Calculated properties

When C hopping along Si³⁺-O-Si⁴⁺ at a Si(110)/SiO2 interface, model A (across 1: Si-O-Si 125°) at -0.1% strain is calculated with r2SCAN (VASP, relaxed, force limit: 0.02), the migration barrier is 1.80 eV.
We ran r2SCAN (VASP, free layers: 2, k points: 18, layers: 4) on O on Re(0001) under +0.5% strain and found that its O adsorption energy at 1/4 ML is -3.75 eV and its change in work function at 1/4 ML is 0.05 eV.
When germanium diffusion via the Si⁰-Ge-CH2 pathway with Ge on the Si³⁺ site and CH2 on the O site in Si(110)/SiO2 interface model G (entry 8, d(Si-Si) = 2.37 Å, ∠Si-O-Si = 130°) at a strain of +4.0% is calculated with HSE06 (VASP, on a learned potential's structure, mesh: 2, spin orbit: False), the energy change in the hop is -0.260 eV.
We ran PET-MAD (a learned potential) on Si migration along O-Si⁴⁺-O in amorphous SiO2 (model B, around site 110, Si-O-Si angles 144° and 135°) and found that its migration barrier is 0.0300 eV.
We ran HSE06 + SOC on P for Si in plane 3 (site 1, with 2 Ge and 2 Si as neighbours) at a contact of amorphous Ti0.50(Si,Ge)0.50 on Si0.5Ge0.5, sample 2 and found that its segregation energy from the bulk is -0.77 eV and its shift of the electron barrier is -0.367 eV.
When O hopping along O-Si⁴⁺-O in amorphous SiO2, model B (around 60: Si-O-Si 130° and 141°) is calculated with HSE06, the migration barrier is 2.46 eV.
When a Σ11(113) grain boundary in Rh with N at interstitial site 1 (2-fold supercell) is calculated with r2SCAN (VASP, on a learned potential's structure, cutoff ev: 450, mesh ang: 32, semicore: True), the segregation energy per defect is -0.41 eV.
When the Ga impurity occupying Si site 3 in layer 2 of an amorphous Ti0.50(Si,Ge)0.50 contact to Si0.5Ge0.5 (2 Ge and 2 Si neighbors, wide sample 6) is calculated with r2SCAN (VASP, relaxed, k points: 3), the segregation energy from the bulk is -0.28 eV, the shift of the electron barrier is 0.177 eV and the volume added by the dopant is 0.441 Å³.
When a Σ13(510) GB in Mo with C_i (site 1) + O_Mo (roomy site) is calculated with PET-MAD (a learned potential), the segregation energy per defect is -1.46 eV, the boundary energy is -0.16 J/m² and the excess volume is 1.44 Å.
We ran HSE06 + SOC on arsenic incorporated in the film on the silicon site surrounded by 1 titanium and 3 silicon atoms (site 1) in sample 10 of silicon contacted with amorphous Ti0.50Si0.50 and found that its segregation energy from the bulk is -0.97 eV and its shift of the electron barrier is -0.08 eV.
When a Σ5(210) grain boundary in Ir with substitutional S at the loose site is calculated with r2SCAN, the segregation energy per defect is -2.32 eV and the excess volume is 1.54 Å.
We ran r2SCAN on a Σ13(320) GB in Cu and found that its boundary energy is 0.85 J/m², its excess volume is 0.282 Å and its specific resistance is 0.121 fΩ m².
We ran the mean of r2SCAN and BEEF-vdW on oxygen chemisorbed on a one-atom-thick copper overlayer on the (111) face of rhodium at +3.5 percent strain and found that its O adsorption energy from 1/2 to 1 ML is 0.32 eV and its energy of swapping the top two layers under oxygen is 0.078 eV/atom.
We ran HSE06 on interfacial H hopping in Si(001)/SiO2 (model A, charge state +1, path Si⁰-Si¹⁺-O, entry 16: r(Si-Si) = 2.34 Å, θ(Si-O-Si) = 139°) and found that its formation energy relative to the atom in crystalline Si and a host with the same charge is -1.13 eV, its energy change in the hop is -0.420 eV and its migration barrier is 1.41 eV.
We ran the mean of r2SCAN and BEEF-vdW on O on Pt(111) under +4% strain and found that its O adsorption energy at 1/4 ML is -1.42 eV, its change in work function at 1/4 ML is 0.16 eV and its energy of swapping the top two layers under oxygen is 0.00 eV/atom.
When selenium incorporated in the film on the germanium site surrounded by 2 nickel and 3 germanium atoms (site 2) in sample 3 of germanium contacted with amorphous Ni0.50Ge0.50 is calculated with HSE06 + SOC, the segregation energy from the bulk is -1.91 eV and the shift of the electron barrier is -0.159 eV.